First-principles data

| compound | space group | method | ΔHf [eV atom⁻¹] |
|---|---|---|---|
| cubic TlPb3Se4 | Pm-3m, #221 | r2SCAN meta-GGA | -0.58 |
| orthorhombic Li4CuZnO4 | Pmm2, #25 | r2SCAN meta-GGA | -1.66 |
| hexagonal NaSrAs | P-62m, #189 | HSEsol | -0.99 |
| hexagonal LuTeF | P6_3/mmc, #194 | r2SCAN+rVV10 | -2.73 |